At the r²SCAN+rVV10 level, NpRb2Se6Y2 in C2/m, no. 12 shows a volume of 32.7 Å^3/atom.

According to DFT-r2SCAN, Ga2La2PdPt3 in P3m1, no. 156 (remark: metallic, and in good metals electrons carry most of the heat) has a B/G of 3.00, a vl of 3.69 km/s, a speed of sound (transverse waves) of 1.77 km/s, a mean sound velocity vm of 1.99 km/s, a Debye temperature of 216 K and a minimum lattice thermal conductivity of 0.53 W m-1 K-1.